Calculated properties

Formula	Symmetry	Case	Method	Remark	Mean transverse normal strain [%]
ScAlIn₂O₆	R3, #146	uniaxially strained by -4.5% along [0001]	PBEsol	-	1.071
PbSi₄C₇	P-6, #174	uniaxially strained by +0.75% along [1-100]	PBE+D3(BJ)	-	-0.167
TiNbN₂	P-6m2, #187	uniaxially strained by +1% along [0001]	PBEsol	-	-0.193
stishovite (SiO₂)	P4₂/mnm, #136	uniaxially strained by -3.6% along [110]	PBEsol	-	0.430
ordered In₀.₅Al₀.₅Te	R-3m, #166	uniaxially strained by -2.4% along [11-20]	PBE	-	0.842
LuScO3	R3m	+1.5% uniaxial strain along [0001]	PBEsol	-	-0.388
Bi2GaInS6	P-6m2	+3% uniaxial strain along [0001]	PBEsol	-	-1.060
ordered Hf₀.₄Ti₀.₆N	R-3m, #166	uniaxially strained by +1% along [0001]	PBEsol	-	-0.278
AgCuO	Cmme, #67	uniaxially strained by +3.6% along [001]	PBE	doubtful	-1.365
NaZnP	P4/nmm, #129	uniaxially strained by +1.5% along [001]	PBEsol	-	-0.264
Ba₃HfSn₂O₉	P4/mmm, #123	uniaxially strained by +1% along [110]	PBEsol	-	-0.239
Mn3Co6Ga2Sn	P-3m1	-2.4% uniaxial strain along [0001]	PBEsol	-	0.543
TiHf₂C₂N	I4mm, #107	uniaxially strained by -3% along [110]	PBEsol	-	0.530
CaCdGeP₂	P6₃mc, #186	uniaxially strained by +1% along [11-20]	PBEsol	-	-0.390
Ga₇P₄As₂Sb	R3m, #160	uniaxially strained by -0.75% along [0001]	PBE	-	0.136
Cu₂CdTiTe₄	I-42m, #121	uniaxially strained by -1% along [110]	PBE	-	0.352